First-principles data

When cubic Hf$_{3}$PbB in Pm$\bar{3}$m (compare: mixture) is calculated with BEEF-vdW against the same mixture, the ΔE vs. competing-phase mixture (BEEF-vdW) is 143 meV/atom.
We ran BEEF-vdW against the same mixture on PdPtSi3 in P63mc (compare: mixture) and found that its ΔE vs. competing-phase mixture (BEEF-vdW) is 116 meV/atom.